compound; symmetry; system; theory; remark; result
3R-MoSe2; -; under uniaxial strain of -2.4% in the [0001] direction, other dimensions fixed; GFN1-xTB (tight binding); doubtful: it relaxed to a cell whose proportions differ from the given one's by over 8%; "energy relative to the unstrained cell 2.719 meV/atom; uniaxial stress, positive in tension -1.944 GPa"
CsIF6; R-3; biaxially strained by +2% in the (10-10) plane; DFT-PBEsol; -; "energy relative to the unstrained cell 0.930 meV/atom; mean in-plane stress, positive in tension 0.391 GPa"
RbLiSnCl6; P312; under biaxial strain of +1.6% in the (0001) plane, other dimensions fixed; DFT-PBEsol; -; "energy relative to the unstrained cell 1.646 meV/atom; mean in-plane stress, positive in tension 0.535 GPa"
SnGe5; Imm2; +1.5% biaxial strain in the (010) plane; HSEsol; -; "energy relative to the unstrained cell 5.375 meV/atom; mean in-plane stress, positive in tension 2.312 GPa"